## GeHf2SiSb2 in P-4m2
mBEEF results
formation enthalpy: -0.50 eV atom⁻¹

## W2Mo2SSe7 in P3m1
HSE results
calculated E_gap: 0.92 eV

## intermetallic CaY₃Pt₄Mg₂ in C2
GAM results
density of states within about 0.2 eV of the Fermi energy: 0.644 states/eV per atom

## intermetallic MgYAuGa in F4̄3m
DFT-LDA results
formation enthalpy: -0.71 eV atom⁻¹

## intermetallic BaCaMg₆La₄ in I4/mmm
MS0 results
density of states within about 0.4 eV of the Fermi energy: 0.907 states/eV per atom

## Li2Ca2PAs in P-6m2
HLE16 results
reciprocal of the direction-averaged inverse hole effective mass: 0.348 m_e

## ruthenia in Pnnm, fixed RuN₂ cell
r²SCAN results
mean nearest-neighbor separation: 1.896 Å
mean first-shell distance at the O site: 1.896 Å

## Al2In2PAsSb2 in Cm, -0.5% uniaxial strain along [100]
GGA-PBEsol results
remark: without LO-TO splitting
ω_max(Γ): 350 cm^-1

## calcium indium tin oxide CaIn₂SnO₆ in R3, under 3 GPa
optB88-vdW results
calculated E_g^dir: 2.090 eV

## sodium copper sulfide NaCuS in P6̄m2
SG4 results
formation enthalpy: -0.60 eV atom⁻¹

## MgZnSiO₄ in Imma
r²SCAN results
formation enthalpy: -2.55 eV atom⁻¹

## Na₄Br₂IClF₄ in Amm2
HSE results
electron band mass: 2.69 m_e